Computed values

At the MS-PBEl level, rhombohedral BeHgS2 (No. 160) shows a computed band gap of 1.21 eV.
At the HISS level, the (100) surface of TiIr5 (Cmmm) (7.6 Å film) shows a computed band gap of 0.00 eV.